LDA predicts that bromoform (CHBr₃) (space group P6₃, No. 173) (remark: doubtful) has a directionally averaged hole effective mass (harmonic mean) of 3.887 m_e.
SevenNet-l3i5 (machine-learned potential) predicts that Co3Zn4 (space group R-3m) (remark: doubtful: the cells may differ in a second way, such as a distortion that only some of them made, so their differences needn't come from the stated change) has an elastic modulus C44 of 22.05 GPa.
SevenNet-0 (machine-learned potential) predicts that Mn2Co3Ge (space group P63/mmc) has a mean atomic volume of 12.6 A^3/atom.
N12 predicts that Cu₃Ag₅ (space group P2/m, No. 10) has a density of states within about 0.2 eV of the Fermi energy of 0.300 states/eV per atom.